compound; system; functional; remark; total electron impact ionisation cross-section at 70 eV [Å²]; total electron impact ionisation cross-section at 100 eV [Å²]; total electron impact ionisation cross-section at 200 eV [Å²]; total electron impact ionisation cross-section at 500 eV [Å²]; total electron impact ionisation cross-section at 1000 eV [Å²]
gaseous Se(NHMe)(NEtMe); name: (ethylmethylamido)(methylamido)selenium; binary-encounter-Bethe (BEB) theory on G0W0 levels//ωB97X-D3(BJ); not checked against measurements; 21.7; 20.9; 16.3; 9.45; 5.70
gaseous MgCpH; name: (cyclopentadienyl)hydridomagnesium; binary-encounter-Bethe (BEB) theory on G0W0 levels//ωB97X-D3(BJ); not checked against measurements; 15.0; 14.2; 10.9; 6.26; 3.76
gaseous BH2(NiPr2); name: (diisopropylamino)borane; binary-encounter-Bethe (BEB) theory on Hartree-Fock orbitals with an ωB97M-V threshold; not checked against measurements; 20.0; 19.6; 15.5; 9.11; 5.52
gaseous FeCpH(CO)2; name: dicarbonyl(cyclopentadienyl)hydridoiron; binary-encounter-Bethe (BEB) theory on G0W0 levels//ωB97X-D3(BJ); not checked against measurements; 21.4; 21.6; 18.2; 11.3; 7.04
gaseous HfCl3(NHMe); name: trichloro(methylamido)hafnium; binary-encounter-Bethe (BEB) theory on G0W0 levels//ωB97X-D3(BJ); not checked against measurements; 19.7; 19.0; 14.8; 8.57; 5.16
gaseous Te(SiH3); name: (silyl)tellurium; binary-encounter-Bethe (BEB) theory on G0W0 levels//ωB97X-D3(BJ); not checked against measurements; 10.3; 9.30; 6.62; 3.57; 2.09
gaseous PCl2(OtBu); name: (tert-butoxy)dichlorophosphine; binary-encounter-Bethe (BEB) theory on G0W0 levels//ωB97X-D3(BJ); not checked against measurements; 23.0; 22.3; 17.5; 10.2; 6.14
gaseous Se(SiH3)Cl; name: chloro(silyl)selenium; binary-encounter-Bethe (BEB) theory on G0W0 levels//ωB97X-D3(BJ); not checked against measurements; 12.4; 11.5; 8.53; 4.73; 2.80